crystal	symmetry	system	expt.	theory	remark	result
Ho2SeS2	C2/c	-	-	r2SCAN+rVV10	4f moments left out	net magnetic moment μ 0.00 μB per atom
Al2CS	P-4m2	-	-	r²SCAN	-	calculated smallest direct band-gap energy Eg,dir 1.76 eV
Na3Cu3P2	R-3m	neutral copper-site vacancy (V_Cu), Cu-rich	-	r²SCAN	-	E_form 1.20 eV
YBiO4	P2/c	-	-	r²SCAN	-	density 7.61 g/cc; energy relative to competing phases -7 meV/atom; cohesive energy per atom 5.14 eV per atom
Ag2HfI2Cl4	P2/c	-	-	r2SCAN+rVV10	-	modulus of rigidity 7 GPa; Young's modulus 17 GPa
(As2H4)(H2S)6(As4S4)4	P1	-	-	DD-RSH-CAM with r2SCAN's spin-orbit coupling	-	calculated band gap Eg 3.21 eV
ScW4N6	P-31m	neutral nitrogen-site vacancy (V_N), N-rich	-	r²SCAN	-	E_form 1.34 eV
BeGeAs2	Pca21	hydrogen in an interstitial position (H_i)	-	r2SCAN, against HSE06's band edges	-	defect donor level below the conduction band edge 0.64 eV; energy separation between the deepest defect level and the nearest band edge 0.62 eV; acceptor ionization energy ΔEA from the valence band edge 0.62 eV; ΔE_form(H_i, q = +1) at the VBM 1.57 eV
Ga5Cr3O12(012)	P21/m	-	-	r2SCAN+U	-	ionization potential 5.42 eV
TiSi11N16	Pm	(001) surface	-	r²SCAN	may be polar	γ_surf 2.44 J/m2
PdAl3F12	P-1	-	-	r²SCAN	the magnetic order is undecided	net magnetic moment μ 0.06 μB per atom
La5Al3Ti3O18	C2/m	-	-	HSE06	-	calculated band gap Eg 4.69 eV
Ba2MgMoO6	Fm-3m	-	-	r2SCAN+U	-	volume 13.3 Å³/atom
Rb2Ta2MoTeO12	C2	-	-	HSE06	-	net magnetic moment μ 0.00 μB per atom
KGdI4	P-1	-	-	PBEsol, at the ground state's structure	-	estimated depth of the Ce³⁺ 5d level below the conduction band edge 0.79 eV
Rh2Pd5Au6Hg2Cd12	C2/m	-	-	r²SCAN	-	volume 17.9 Å³/atom
SrSmCuS3(100)	Pnma	-	-	r²SCAN	-	γ_surf 0.76 J/m2
Ce2HfO5	Pnma	-	-	r²SCAN	-	volume 15.9 Å³/atom
Ti3C2N	Immm	-	-	r²SCAN	-	volume 9.9 Å³/atom
Ca3MoO6	R-3	-	-	r2SCAN+rVV10	-	interband spacing to the next-higher band at the electron band edge 0.19 eV; minimum energy spacing between the highest and second-highest valence bands near the band edge 0.01 eV; hole effective mass in the lightest direction 4.66 m_e; highest hole effective mass in any crystal direction 6.52 m_e; abs(Ev↑ − Ev↓) 0.00 eV; VB1–VB2 splitting at the VBM 0.15 eV
Hf5NbC6(131)	C2/m	-	-	r²SCAN	-	γ_surf 1.77 J/m2
LaNi5(21-30)	P6/mmm	-	LaNi5 (phase not stated): work function 3.47 eV (1200 to 1450 K, thermionic, at maximum emission current, thermionic emission)	LDA	-	vacuum work function 3.90 eV
Hf2CuZnGe2(001)	Immm	slab: large	-	r²SCAN	-	E_ads(H) from r2SCAN -0.21 eV
Pt7Te	Fm-3m	-	-	r2SCAN+rVV10	-	bulk modulus K 242 GPa